Simulation summary

Cu2BrCl (P-4m2) | DFT (LDA) (remark: doubtful: it includes the strain energy of another functional's geometry) | mixing enthalpy with respect to F4̄3m CuCl and F4̄3m CuBr: 3.965 meV per atom